Task: estimate the DFT-r2SCAN result for monoclinic Na9CaZr24N36 in Pm.
Answer: energy of formation -1.60 eV/atom

Q: What does r2SCAN+U+rVV10 give for Ag2MnTeO6 in R3?
A: The largest atomic moment is 2.68 μB, the magnetisation is 0.28 T and the lead of parallel spins over the best other order is 1.5 meV per magnetic atom.